First-principles data

AgRh₃Mg₄ (space group R3̄m, rhombohedral) | r²SCAN | unscreened plasma energy of free electrons: 5.22 eV | least unscreened plasma energy over polarisations: 5.10 eV | lowest plasmon: 14.32 eV | plasmonic quality −ε1/ε2 at 633 nm: 0.47 | sunlight absorbed by an opaque piece: 37 % | daylight through a 10 nm film: 28 %
PdAu2Zn6 (space group Immm) | r²SCAN | unscreened plasma energy of free electrons: 7.47 eV | least unscreened plasma energy over polarisations: 6.36 eV | lowest plasmon: 10.67 eV | plasmonic quality −ε1/ε2 at 633 nm: 1.8 | sunlight absorbed by an opaque piece: 20 % | daylight through a 10 nm film: 32 %
La2Rh7 (space group R-3m) | r²SCAN | unscreened plasma energy of free electrons: 3.43 eV | least unscreened plasma energy over polarisations: 2.43 eV | lowest plasmon: 10.39 eV | plasmonic quality −ε1/ε2 at 633 nm: 0.40 | sunlight absorbed by an opaque piece: 33 % | daylight through a 10 nm film: 18 %
W-phase Zn₂MgY | r²SCAN | unscreened plasma energy of free electrons: 5.64 eV | lowest plasmon: 12.90 eV | plasmonic quality −ε1/ε2 at 633 nm: 0.02 | sunlight absorbed by an opaque piece: 42 % | daylight through a 10 nm film: 31 % | mean interband ε2 from 800 to 2500 nm: 19
Al₃Au₂Y (space group C2/m, monoclinic) | r²SCAN | unscreened plasma energy of free electrons: 3.98 eV | least unscreened plasma energy over polarisations: 2.99 eV | lowest plasmon: 14.51 eV | plasmonic quality −ε1/ε2 at 633 nm: 0.01 | sunlight absorbed by an opaque piece: 39 % | daylight through a 10 nm film: 24 %
ThCr2Si2-type BaRu2As2 (space group I4/mmm) | r²SCAN | unscreened plasma energy of free electrons: 2.98 eV | least unscreened plasma energy over polarisations: 2.31 eV | lowest plasmon: 12.70 eV | sunlight absorbed by an opaque piece: 54 % | daylight through a 10 nm film: 33 % | width of hyperbolic range: 0.00 eV
PtPd₉Sb₂ (space group P4/mmm, tetragonal) | r²SCAN | unscreened plasma energy of free electrons: 2.96 eV | least unscreened plasma energy over polarisations: 2.87 eV | plasmonic quality −ε1/ε2 at 633 nm: 0.29 | sunlight absorbed by an opaque piece: 33 % | daylight through a 10 nm film: 18 % | width of hyperbolic range: 0.00 eV
Ga₆PdRuBa₂ (space group R3̄m, rhombohedral) | r²SCAN | unscreened plasma energy of free electrons: 2.71 eV | least unscreened plasma energy over polarisations: 2.47 eV | lowest plasmon: 11.87 eV | sunlight absorbed by an opaque piece: 45 % | daylight through a 10 nm film: 25 % | width of hyperbolic range: 0.00 eV